A Zn atom (bonded to 5 O; 3.79 Å from the defect) at interstitial H (charge -1; as H on metal; nearest metals In at 1.8 Å, Zn at 1.8 Å, Zn at 2.8 Å, Zn at 2.9 Å and Zn at 3.0 Å) in amorphous In-Zn mixed oxide with a molar In-to-Zn ratio of 1:5 was studied in r2SCAN (remark: such values missed their lab check; a learned potential made the glass; usually not the lowest form at this charge), where its QCC C_Q for Zn-67 equals 33.4 MHz and its quadrupole asymmetry parameter η equals 0.36. A Zn atom (bonded to 4 O at 1.93 to 1.99 Å) in amorphous In-Zn mixed oxide with a molar In-to-Zn ratio of 1:2 (no defects, quench #6) was studied in HSE06 on r²SCAN geometries (remark: such values missed their lab check; a learned potential made the glass), where its QCC C_Q for Zn-67 equals 17.0 MHz. Within HSE06 on r²SCAN geometries, a Zn atom (bonded to 4 O at 1.88 to 2.12 Å) in amorphous Ga-Zn mixed oxide with a molar Ga-to-Zn ratio of 1:5 (no defects, quench #3) (remark: such values missed their lab check; a learned potential made the glass) is found to have a QCC C_Q for Zn-67 of 26.0 MHz. A Zn atom (bonded to 3 O; to 4 O without the defect; 1.93 Å from the defect) at an O vacancy holding one H (charge -1; as H on metal; the missing O was bonded to 1 Ga and 3 Zn; nearest metals Zn at 1.7 Å, Ga at 1.9 Å, Zn at 1.9 Å, Zn at 2.0 Å and Zn at 3.5 Å) in amorphous Ga-Zn mixed oxide with a molar Ga-to-Zn ratio of 1:2 was studied in r2SCAN (remark: such values missed their lab check; a learned potential made the glass; it may ionize in a larger cell; metals trap two of the electrons, and in HSE06 such forms are almost never as stable as charge +1; the sign means little, as η is near 1), where its QCC C_Q for Zn-67 equals -15.5 MHz and its quadrupole asymmetry parameter η equals 0.93.